DFT results

When NiScO3 in Cmcm, No. 63 is calculated with r²SCAN+U, the volume per atom is 10.7 Å³ per atom.
When the (10-11) surface plane of HgAs2O6 in P-31m, No. 162 is calculated with r²SCAN+rVV10, the surface energy is 0.98 J/m2.
When Mg2Ga2O3 in Pm, No. 6 is calculated with r2SCAN meta-GGA, the E_form is -2.15 eV/atom.
When tetrahedral LiFeO2 is calculated with r²SCAN+U, the calculated density is 3.57 g cm⁻³ and the formation energy ΔEcp relative to the most competing phases is 12 meV atom⁻¹. Measurements on LiFeO2 (cubic, Fm-3m) find a density of 4.368 g/cm³ (single crystal).
We ran r2SCAN meta-GGA on Ir(OH)3 in P212121 and found that its net spin moment is 0.00 Bohr magnetons per atom.
When LiMnOsTcO6 in C2, No. 5 is calculated with r²SCAN+U, the volume per atom is 10.4 Å³ per atom.
When Co2Ni3In in P4mm is calculated with r2SCAN meta-GGA, the calculated density is 9.38 g cm⁻³, the formation energy ΔEcp relative to the most competing phases is 88 meV atom⁻¹, the cohesion energy is 4.30 eV/atom and the density of states at the Fermi level is 0.71 per eV per atom.
When Tl3GaSb4 in Cm, No. 8 is calculated with r²SCAN+rVV10, the bulk modulus K is 28 GPa.
We ran r2SCAN meta-GGA on Mn2Ru3Sn in P-3m1 and found that its bulk modulus K is 202 GPa.
We ran r2SCAN meta-GGA on La2Mg3Ge3 in R-3m and found that its calculated density is 4.87 g cm⁻³, its formation energy ΔEcp relative to the most competing phases is 89 meV atom⁻¹, its cohesion energy is 3.69 eV/atom and its density of states at the Fermi level is 0.23 per eV per atom.
When W2CoB2 in P4/mbm is calculated with r2SCAN meta-GGA, the net spin moment is 0.00 Bohr magnetons per atom.
We ran r²SCAN+rVV10 on SiTeSe in P-1, No. 2 and found that its volume per atom is 30.6 Å³ per atom.
We ran r²SCAN+U on the (102) surface plane of BiMnO(BO3) in Pnma, No. 62 and found that its surface energy is 0.66 J/m2.
We ran r²SCAN+U+rVV10, by a search for non-collinear orders on MnFe6In5O18 in Pnnm, No. 58 and found that its net moment μ_net with unconstrained spin directions is 2.81 μB per formula unit.
We ran r2SCAN meta-GGA on Mg3ScN3 in P63/mmc, No. 194 and found that its calculated density is 3.14 g cm⁻³, its formation energy ΔEcp relative to the most competing phases is 94 meV atom⁻¹ and its cohesion energy is 4.55 eV/atom.
We ran r²SCAN+U+rVV10 on CoSn2O6 in P2, No. 3 and found that its E_form is -1.58 eV/atom.
When NaZnBi6 in P3m1, No. 156 is calculated with r2SCAN meta-GGA, the calculated density is 8.62 g cm⁻³, the formation energy ΔEcp relative to the most competing phases is 8 meV atom⁻¹, the cohesion energy is 2.13 eV/atom and the density of states at the Fermi level is 0.06 per eV per atom.
We ran r²SCAN+rVV10 on GeV2S7 in P-1, No. 2 and found that its E_form is -0.62 eV/atom.
We ran r2SCAN meta-GGA on VSb2 in Pnnm, No. 58 (without spin polarization) and found that its E_form is 0.07 eV/atom.
When CuCF6 in P21, No. 4 is calculated with r²SCAN+rVV10, the calculated density is 3.23 g cm⁻³, the formation energy ΔEcp relative to the most competing phases is 45 meV atom⁻¹ and the cohesion energy is 4.07 eV/atom.
When the (112) surface plane of NbNiSi in Pnma, No. 62 (without spin polarization) is calculated with r2SCAN meta-GGA, the surface energy is 2.46 J/m2.
When AgGeSiTe4 in Pbcm, No. 57 is calculated with r²SCAN+rVV10, the net spin moment is 0.00 Bohr magnetons per atom.
We ran r²SCAN+U on Mg5VO6 in P4/mmm, No. 123 and found that its volume per atom is 9.5 Å³ per atom.
We ran r2SCAN meta-GGA on TaRu16Si15 in Pmmm, No. 47 and found that its net spin moment is 0.00 Bohr magnetons per atom.